Si diffusion in fcc Cu (bulk)
functional: r2SCAN
remark: this method missed its lab check
energy barrier for migration of the pair formed by Si on a Cu site and a Cu vacancy: 0.77 eV